DFT results

Q: What does PBE+D3 give for cubic gadolinium hexaboride (space group #221)?
A: The E_f is -0.48 eV/atom.